compound; space group; system; functional; result
Sn3GeS6; #11; -; r2SCAN+rVV10; volume 23.7 Å³/atom
Ni-Cu-Sn compound NiCuSn2; #164; 119Sn Mössbauer resonance; r2SCAN; "isomer shift against CaSnO3 or SnO2 (Sn) 1.92 mm/s; quadrupole splitting (Sn) -0.67 mm/s; field gradient Vzz (Sn) 8.14 ×10²¹ V/m²; field gradient's asymmetry (Sn) 0.00"
Pd8Sb2S; #12; -; r2SCAN; "interband ε2 (3 eV) 11; interband ε2 (5 eV) 6.3"
lithium plutonium zirconium selenide (Li4Pu3ZrSe8); #166; -; r2SCAN; "nearest neighbours (Zr–Se) 2.76 Å; nearest neighbours (Li–Se) 2.81 Å; nearest neighbours (Pu–Se) 2.90 Å"